First-principles data

transition-state theory on r²SCAN+rVV10 gives the reaction N-H* + HfCp2Cl2 → N-Hf(C5H5)2Cl* + HCl (HfCp2Cl2 = dichlorobis(cyclopentadienyl)hafnium) on AlN(0001) with a mixed 3:1 NH2:NH3 termination, one group on every top Al atom (1.00 nm² cell, gas at 10 Pa) (remark: this method missed its lab check on sticking probabilities; a higher saddle may lie on the way; an upper limit; crowded by its periodic images; the polar slab has an unscreened field) a log10 of the net rate per site in s⁻¹ at 150 °C, ignoring competing reactions of -15.6, a log10 of the net rate per site in s⁻¹ at 250 °C, ignoring competing reactions of -12.5, a log10 of the net rate per site in s⁻¹ at 350 °C, ignoring competing reactions of -10.5 and a log10 of the net rate per site in s⁻¹ at 450 °C, ignoring competing reactions of -9.1.

transition-state theory on optB88-vdW//r²SCAN+rVV10 gives the reaction OH* + BuPO3H2 → O2P(OH)Bu* + H2O (BuPO3H2 = butylphosphonic acid) on amorphous Ta2O5 with 4.7 OH per nm² (1.27 nm² cell, gas at 10 Pa) (remark: r2SCAN+rVV10 missed its lab check on sticking probabilities; a higher saddle may lie on the way; a lower path may exist; one patch of a glass that a learned potential made; the slab has a lower form; with estimated vibrations) a log10 of the net rate per site in s⁻¹ at 150 °C, ignoring competing reactions of 2.0, a log10 of the net rate per site in s⁻¹ at 250 °C, ignoring competing reactions of 4.2, a log10 of the net rate per site in s⁻¹ at 350 °C, ignoring competing reactions of 4.3 and a log10 of the net rate per site in s⁻¹ at 450 °C, ignoring competing reactions of 4.2.

transition-state theory on rev-vdW-DF2//r²SCAN+rVV10 gives the reaction O-H* + Ru(tmm)(CO)3 → O-Ru(CO)3(tmm·H)* (Ru(tmm)(CO)3 = tricarbonyl(trimethylenemethane)ruthenium) at a full inhibitor layer of CF3COOH (bound by CF3COOH + OH* → C2O2F3* + H2O; 3.4 per nm²), less one molecule per cell, on amorphous SiO2 film surface with an areal OH density of 4.1/nm² (1.45 nm² cell, gas at 10 Pa) (remark: not checked against measurements; from a constrained structure, not a true saddle; one patch of a glass that a learned potential made; the product can fall back, so it assumes a further step that takes 1 s; the slab has a lower form; with estimated vibrations) a log10 of the net rate per site in s⁻¹ at 150 °C, ignoring competing reactions of -14.5, a log10 of the net rate per site in s⁻¹ at 250 °C, ignoring competing reactions of -14.4 and a log10 of the net rate per site in s⁻¹ at 350 °C, ignoring competing reactions of -14.4.

transition-state theory on rev-vdW-DF2//r²SCAN+rVV10 predicts that the reaction Ru(EtCp)(NC4H4) → Ru(EtCp)* + NC4H4* (Ru(EtCp)(NC4H4) = (ethylcyclopentadienyl)(pyrrolyl)ruthenium) at a full inhibitor layer of acetic acid (bound by AcOH → C2H3O2* + ½ H2; 7.6 per nm²), less one molecule per cell, on bare Ru(0001) slab (1.57 nm² cell, gas at 10 Pa) (remark: not checked against measurements; a surface atom is drawn up, over an unknown barrier; an inhibitor lifts off the surface, over an unknown barrier; from a constrained structure, not a true saddle; includes a rearrangement of the surface; the final products' energy is unknown; the inhibitors move aside, over an unknown barrier; with estimated vibrations) has a log10 of the net rate per site in s⁻¹ at 150 °C, ignoring competing reactions of -81.3, a log10 of the net rate per site in s⁻¹ at 250 °C, ignoring competing reactions of -66.0 and a log10 of the net rate per site in s⁻¹ at 350 °C, ignoring competing reactions of -55.6.